DFT results

orthorhombic CoTi (Pnma, no. 62), neutral Va_Co defect, 32-atom cell, Co-rich
functional: DFT-PBEsol
defect formation energy: 1.69 eV

monoclinic Pd3CoSi4 (Pm, no. 6), Ni_Co defect, 1 in 4
functional: DFT-PBEsol
ΔE_sub: 0.17 eV

orthorhombic Ag3Cu5Ti (Imm2, no. 44)
functional: PET-OMat-S (machine-learned potential)
E_f: 0.10 eV/atom

trigonal Ge3Si2C (P3m1, no. 156)
functional: GFN1-xTB (tight binding)
N(E) within ~0.4 eV of E_F: 0.195 states/eV per atom

orthorhombic Ni4YCaSi4 (Cmmm, no. 65), Pd_Ni defect, 1 in 12
functional: PET-OMat-S (machine-learned potential)
ΔE_sub: -0.15 eV

monoclinic Pt3NiSi4 (Pm, no. 6)
functional: DFT-r2SCAN
E_f: -0.64 eV/atom

tetragonal NiMoSrP2 (I-4m2, no. 119), neutral Va_Sr defect, 25-atom cell, from the pure elements
functional: PET-OMat-S (machine-learned potential)
defect formation energy: 2.53 eV

rhombohedral AlCdSbS (R3m, no. 160)
functional: DFT-r2SCAN
E_f: -0.59 eV/atom